Computed values

With LDA, we obtain for a 2D sheet of titanium(III) oxychloride (in-plane strain: +1.2%, biaxial) an E_vac − E_F of 5.42 eV.
With GGA-PBEsol, we obtain for a 2D sheet of NbSnTe4 an E_vac − E_F of 4.92 eV.
With GGA-PBEsol, we obtain for a 2D sheet of VSSe (in-plane strain: +1%, biaxial) an E_vac − E_F of 5.23 eV.
Calculations on a 2D sheet of HfTiSe2Te2 with HSE06 (remark: doubtful: this k-mesh is coarse for a metal) yield an E_vac − E_F of 4.80 eV.